Within PBE0-D3(BJ)//ωB97X-D3(BJ), the splitting of a free BH2I molecule into neutral BH2 and I fragments (remark: not checked against measurements) is found to have a bond dissociation energy (BDE) at 0 K of 3.72 eV.
Within RPBE on rescaled r2SCAN geometries, a single Cl atom inserted into amorphous WN (mean over cells, most stable site half filled in equilibrium with ideal Cl2 gas) (remark: not checked against measurements; a most stable site has a host atom moved to another place, and a lower one may have been missed; the glass itself settled at a site, which makes this unsure; a learned potential made the glass) is found to have a gas pressure at 25 °C as log₁₀(p/bar) of 24.7, a gas pressure at 100 °C as log₁₀(p/bar) of 21.6 and a gas pressure at 400 °C as log₁₀(p/bar) of 16.1.
Within HSE06 hybrid DFT, wurtzite Al0.75Sc0.25N with Si on 2.08% of the cation sites and C on 2.08% of the anion sites (stress-free, one quasi-random Al35Sc12SiCN47 cell) (remark: this method missed its lab check) is found to have a calculated band gap (counting any defect levels) of 4.18 eV.
A C atom (in C4H10Ga; bonded to 3 H and C; one of 2 alike) of reacted GaEt3 (split into C4H10Ga (on Al and Ni) and C2H5 (on Al and Ni)) on pristine NiAl(110) (coverage 1.08 per nm²) was studied in r2SCAN+rVV10 (remark: other products may be lower), where its bond length d(C-H) equals 1.09 Å, its bond length d(C-C) equals 1.53 Å and its height relative to the topmost heavy atom of the surface before adsorption equals 3.7 Å.